* ScTe (space group P6₃/mmc): r²SCAN mean linear thermal expansion (1000 K) 15.3 ppm/K
* Ca₆S₅ (space group C2/m): r2SCAN+rVV10 rms displacement at 298 K (Ca, a) 0.094 Å, rms displacement at 298 K (Ca, b) 0.093 Å, rms displacement at 298 K (Ca, c) 0.094 Å, rms displacement at 298 K (S, a) 0.089 Å, rms displacement at 298 K (S, b) 0.089 Å, rms displacement at 298 K (S, c) 0.089 Å
* Ni₂F₅ (space group C2/m): r2SCAN+U (remark: has imaginary modes; without LO-TO splitting) top optical phonon 777 cm-1
* RbK₂Mn₂F₇ (space group I4/mmm): r2SCAN+U volume 16.0 Å³/atom
* SnSi₂S₆ (space group C2/c): r²SCAN vibrational free energy (50 K) 49 meV/atom, vibrational free energy (100 K) 46 meV/atom, vibrational free energy (200 K) 31 meV/atom, vibrational free energy (298 K) 7 meV/atom, vibrational free energy (600 K) -106 meV/atom, vibrational free energy (1000 K) -312 meV/atom
* Ca₃Al₃SbSi₂O₁₄ (space group P321), absolute temperature 600 K: r²SCAN lattice thermal conductivity (a) 1.5 W/(m K), lattice thermal conductivity (b) 1.5 W/(m K), lattice thermal conductivity (c) 1.7 W/(m K)
* Cs₂CoF₆ (space group Fm3̄m): r2SCAN+U (remark: without LO-TO splitting) top optical phonon 633 cm-1
* BaZrSi₂O₇ (space group P2₁/c): r²SCAN rms displacement along one axis at 298 K (Ba) 0.091 Å, rms displacement along one axis at 298 K (Zr) 0.064 Å, rms displacement along one axis at 298 K (Si) 0.067 Å, rms displacement along one axis at 298 K (O) 0.092 Å